gaseous CoCp(CO), name: carbonyl(cyclopentadienyl)cobalt by binary-encounter-Bethe (BEB) theory on Hartree-Fock orbitals with an ωB97M-V threshold (remark: not checked against measurements; Hartree-Fock's electronic state may differ from DFT's) => total cross section for ionization by electron impact at 8 eV 0.0491 Å², total cross section for ionization by electron impact at 10 eV 0.467 Å², total cross section for ionization by electron impact at 12 eV 1.26 Å², total cross section for ionization by electron impact at 15 eV 2.36 Å², total cross section for ionization by electron impact at 20 eV 5.11 Å², total cross section for ionization by electron impact at 30 eV 9.75 Å²
gaseous RuCp(allyl)(CO), name: (allyl)(carbonyl)(cyclopentadienyl)ruthenium by binary-encounter-Bethe (BEB) theory on Hartree-Fock orbitals with an ωB97M-V threshold (remark: not checked against measurements; Hartree-Fock's electronic state may differ from DFT's) => total cross section for ionization by electron impact at 8 eV 0.0670 Å², total cross section for ionization by electron impact at 10 eV 0.642 Å², total cross section for ionization by electron impact at 12 eV 1.92 Å², total cross section for ionization by electron impact at 15 eV 4.24 Å², total cross section for ionization by electron impact at 20 eV 9.17 Å², total cross section for ionization by electron impact at 30 eV 17.0 Å²
gaseous Mo(NtBu)2, name: bis(tert-butylimido)molybdenum by binary-encounter-Bethe (BEB) theory on Hartree-Fock orbitals with an ωB97M-V threshold (remark: not checked against measurements; Hartree-Fock's electronic state may differ from DFT's; a ground state's spin is unsure) => total cross section for ionization by electron impact at 8 eV 0.288 Å², total cross section for ionization by electron impact at 10 eV 0.858 Å², total cross section for ionization by electron impact at 12 eV 1.75 Å², total cross section for ionization by electron impact at 15 eV 4.24 Å², total cross section for ionization by electron impact at 20 eV 10.6 Å², total cross section for ionization by electron impact at 30 eV 20.0 Å²
gaseous Al(acac), name: (acetylacetonato)aluminium by binary-encounter-Bethe (BEB) theory on Hartree-Fock orbitals with an ωB97M-V threshold (remark: not checked against measurements) => total cross section for ionization by electron impact at 8 eV 0.298 Å², total cross section for ionization by electron impact at 10 eV 1.23 Å², total cross section for ionization by electron impact at 12 eV 2.25 Å², total cross section for ionization by electron impact at 15 eV 3.64 Å², total cross section for ionization by electron impact at 20 eV 6.66 Å², total cross section for ionization by electron impact at 30 eV 11.5 Å²